Task: estimate the HSE06 with spin–orbit coupling result for holes in BaTaO2N (barium tantalum oxynitride) (P4/mmm).
Answer: 300 K Seebeck coefficient when doped to 1e+18 carriers per cubic centimeter 451 μV K⁻¹, 300 K Seebeck coefficient when doped to 1e+19 carriers per cubic centimeter 264 μV K⁻¹, 300 K Seebeck coefficient when doped to 1e+20 carriers per cubic centimeter 133 μV K⁻¹ and 300 K Seebeck coefficient when doped to 1e+21 carriers per cubic centimeter 88 μV K⁻¹

Task: estimate the r2SCAN with spin–orbit coupling result for holes in Ag3In(AsO4)2 (C2/m) (remark: The undoped crystal's own electrons and holes change the coefficient by 10 μV/K or more up to 10¹⁸ per cm³ at 600 K and up to 10¹⁹ at 900 K, and the second set's often at heavier doping and lower temperature too. Those values, of which some even have their sign reversed, hang on the gap, and on giving electrons and holes the same relaxation time. r2SCAN usually makes a gap too narrow. HSE06 gives these bands a gap of 2.00 eV).
Answer: 300 K Seebeck coefficient when doped to 1e+18 carriers per cubic centimeter 720 μV K⁻¹, 300 K Seebeck coefficient when doped to 1e+19 carriers per cubic centimeter 522 μV K⁻¹, 300 K Seebeck coefficient when doped to 1e+20 carriers per cubic centimeter 326 μV K⁻¹ and 300 K Seebeck coefficient when doped to 1e+21 carriers per cubic centimeter 140 μV K⁻¹

Q: What does r2SCAN with spin–orbit coupling give for holes in chalcopyrite BeSnAs2 (remark: The undoped crystal's own electrons and holes change the coefficient by 10 μV/K or more up to 10¹⁸ per cm³ at 900 K, and the second set's often at heavier doping and lower temperature too. Those values hang on the gap, and on giving electrons and holes the same relaxation time. r2SCAN usually makes a gap too narrow. HSE06 gives these bands a gap of 1.22 eV)?
A: The 300 K Seebeck coefficient when doped to 1e+18 carriers per cubic centimeter is 392 μV K⁻¹, the 300 K Seebeck coefficient when doped to 1e+19 carriers per cubic centimeter is 222 μV K⁻¹, the 300 K Seebeck coefficient when doped to 1e+20 carriers per cubic centimeter is 96 μV K⁻¹ and the 300 K Seebeck coefficient when doped to 1e+21 carriers per cubic centimeter is 37 μV K⁻¹.

Q: What does HSE06 with spin–orbit coupling give for holes in CuAuAl2O4 (P-6m2)?
A: The 300 K Seebeck coefficient when doped to 1e+18 carriers per cubic centimeter is 612 μV K⁻¹, the 300 K Seebeck coefficient when doped to 1e+19 carriers per cubic centimeter is 414 μV K⁻¹, the 300 K Seebeck coefficient when doped to 1e+20 carriers per cubic centimeter is 224 μV K⁻¹ and the 300 K Seebeck coefficient when doped to 1e+21 carriers per cubic centimeter is 67 μV K⁻¹.

Task: estimate the HSE06 with spin–orbit coupling result for holes in half-Heusler yttrium palladium bismuthide (F-43m).
Answer: 300 K Seebeck coefficient when doped to 1e+18 carriers per cubic centimeter 103 μV K⁻¹, 300 K Seebeck coefficient when doped to 1e+19 carriers per cubic centimeter 160 μV K⁻¹ and 300 K Seebeck coefficient when doped to 1e+20 carriers per cubic centimeter 52 μV K⁻¹

Q: What does HSE06 with spin–orbit coupling give for electrons in the conduction band of K3V5O14 (potassium pentavanadate) (P31m)?
A: The 300 K Seebeck coefficient when doped to 1e+18 carriers per cubic centimeter is -680 μV K⁻¹, the 300 K Seebeck coefficient when doped to 1e+19 carriers per cubic centimeter is -482 μV K⁻¹, the 300 K Seebeck coefficient when doped to 1e+20 carriers per cubic centimeter is -287 μV K⁻¹ and the 300 K Seebeck coefficient when doped to 1e+21 carriers per cubic centimeter is -108 μV K⁻¹.

Task: estimate the r2SCAN with spin–orbit coupling result for electrons in the conduction band of Hf2TeS6 (C2/m).
Answer: 300 K Seebeck coefficient when doped to 1e+18 carriers per cubic centimeter -521 μV K⁻¹, 300 K Seebeck coefficient when doped to 1e+19 carriers per cubic centimeter -323 μV K⁻¹, 300 K Seebeck coefficient when doped to 1e+20 carriers per cubic centimeter -129 μV K⁻¹ and 300 K Seebeck coefficient when doped to 1e+21 carriers per cubic centimeter -42 μV K⁻¹

Q: What does HSE06 with spin–orbit coupling give for electrons in the conduction band of InSiS3 (C2/m)?
A: The 300 K Seebeck coefficient when doped to 1e+18 carriers per cubic centimeter is -506 μV K⁻¹, the 300 K Seebeck coefficient when doped to 1e+19 carriers per cubic centimeter is -310 μV K⁻¹, the 300 K Seebeck coefficient when doped to 1e+20 carriers per cubic centimeter is -132 μV K⁻¹ and the 300 K Seebeck coefficient when doped to 1e+21 carriers per cubic centimeter is -61 μV K⁻¹.